Simulation summary

Compound & Case & Functional & Remark & Lower bound on log10 of the TiN(100):SiO2 uptake-rate ratio at 150 °C & Lower bound on log10 of the TiN(100):SiO2 uptake-rate ratio at 250 °C & Lower bound on log10 of the TiN(100):SiO2 uptake-rate ratio at 350 °C & log10(r_TiN(100)/r_SiO2) upper bound (150 °C) & log10(r_TiN(100)/r_SiO2) upper bound (250 °C) & log10(r_TiN(100)/r_SiO2) upper bound (350 °C) \\
\hline
TiN(100) (bare) versus OH-terminated a-SiO2 at 4.1 per nm² & initial uptake of bis(ethylbenzene)molybdenum after the inhibitor ethanol (100 Pa; a layer with a one-molecule gap in each cell wherever it stays), precursor pressure of 10 Pa & transition-state theory on rev-vdW-DF2//r2SCAN+rVV10 (no better than guessing on published processes) & this method missed its lab check on sticking probabilities; first steps on ideal surfaces, not a film's selectivity; one patch of a glass that a learned potential made; the limits are for a further step that takes 1 s or no time; the slab has a lower form; this approach missed its lab check on selectivity; uptake on SiO2 is rough; uptake on TiN(100) is rough & -22.3 & -18.0 & -15.1 & -19.9 & -13.5 & -9.1 \\